- CdInCl3 (space group Pnma), sodium at the cadmium position: r2SCAN+rVV10, against HSE06's band edges donor depth below E_c 2.13 eV, dopant acceptor ionisation energy from the valence-band edge 0.93 eV, deepest defect level measured from the nearest band edge 0.93 eV
- InAlS3 (space group P61), Be on Al's site: r2SCAN, against HSE06's band edges donor depth below E_c 2.47 eV, acceptor ionization energy ΔE_A from the valence band edge 0.97 eV, deepest defect level measured from the nearest band edge 0.97 eV, acceptor-related photoluminescence band maximum ħω_max 2.01 eV, classical capture barrier 1.62 eV
- LiBeSnPN4 (space group I-4), interstitial hydrogen atom: r2SCAN, against HSE06's band edges donor depth below E_c 0.66 eV, acceptor ionization energy ΔE_A from the valence band edge 3.40 eV, deepest defect level measured from the nearest band edge 0.66 eV, defect formation energy of the +1 hydrogen interstitial at the valence band edge with respect to gaseous H2 -0.83 eV
- Nb3TeI7 (space group P3m1), interstitial H: r2SCAN+rVV10, against HSE06's band edges donor depth below E_c 0.58 eV, deepest defect level measured from the nearest band edge 0.58 eV
- Cd3TeI4 (space group I-4m2), interstitial hydrogen atom: r2SCAN+rVV10, against HSE06's band edges donor depth below E_c 1.09 eV, acceptor ionization energy ΔE_A from the valence band edge 1.51 eV, deepest defect level measured from the nearest band edge 1.09 eV, defect formation energy of interstitial hydrogen in the +1 charge state for E_F at the top of the valence band 0.61 eV
- Se2S (space group C2), interstitial hydrogen atom: r2SCAN+rVV10, against HSE06's band edges (remark: relaxed again to a b axis 14% shorter than its try's) donor depth below E_c 1.17 eV, acceptor ionization energy ΔE_A from the valence band edge 0.88 eV, deepest defect level measured from the nearest band edge 0.88 eV, defect formation energy of interstitial hydrogen in the +1 charge state for E_F at the top of the valence band 0.78 eV
- SnGe2I6 (space group Fdd2), tellurium at the iodine position: r2SCAN+rVV10, against HSE06's band edges donor depth below E_c 2.07 eV, dopant acceptor ionisation energy from the valence-band edge 0.52 eV, deepest defect level measured from the nearest band edge 0.52 eV
- Sr6O5S (space group C2/m), silver at the strontium position: r2SCAN, against HSE06's band edges donor depth below E_c 3.72 eV, Ag acceptor ionization energy 1.15 eV, deepest defect level measured from the nearest band edge 1.15 eV
- NiGe64 (space group R-3m), interstitial H: r2SCAN, against HSE06's band edges donor depth below E_c 0.37 eV, deepest defect level measured from the nearest band edge 0.11 eV, acceptor ionization energy ΔE_A from the valence band edge 0.11 eV, defect formation energy of interstitial hydrogen in the +1 charge state for E_F at the top of the valence band 1.67 eV
- TaIrGe (space group F-43m), interstitial hydrogen atom: r2SCAN, against HSE06's band edges donor depth below E_c 0.12 eV, acceptor ionization energy ΔE_A from the valence band edge 1.49 eV, deepest defect level measured from the nearest band edge 0.12 eV, defect formation energy of interstitial hydrogen in the +1 charge state for E_F at the top of the valence band 0.76 eV
- half-Heusler TiRhSb, interstitial hydrogen atom: r2SCAN, against HSE06's band edges donor depth below E_c 0.52 eV, acceptor ionization energy ΔE_A from the valence band edge 0.97 eV, deepest defect level measured from the nearest band edge 0.52 eV
- RbLiHfS3 (space group Cmcm), interstitial hydrogen atom: r2SCAN, against HSE06's band edges donor depth below E_c 0.54 eV, deepest defect level measured from the nearest band edge 0.54 eV, acceptor ionization energy ΔE_A from the valence band edge 1.97 eV
- Sr3GaTe4 (space group R-3m), missing tellurium atom: r2SCAN, against HSE06's band edges donor depth below E_c 1.14 eV, deepest defect level measured from the nearest band edge 0.61 eV
- ordered Ga0.5Al0.5N (space group R3m), fluorine at the nitrogen position: r2SCAN, against HSE06's band edges donor depth below E_c 1.20 eV, energy depth of the deepest F-related level 1.20 eV
- Mg4TeSe3 (space group P-3m1), interstitial H: r2SCAN+rVV10, against HSE06's band edges donor depth below E_c 0.65 eV, acceptor ionization energy ΔE_A from the valence band edge 1.03 eV, deepest defect level measured from the nearest band edge 0.65 eV, defect formation energy of interstitial hydrogen in the +1 charge state for E_F at the top of the valence band 1.39 eV
- Ba2GaNbO6 (space group P-3m1), potassium at the barium position: r2SCAN, against HSE06's band edges donor depth below E_c 3.71 eV, deepest defect level measured from the nearest band edge 0.92 eV, dopant acceptor ionisation energy from the valence-band edge 0.92 eV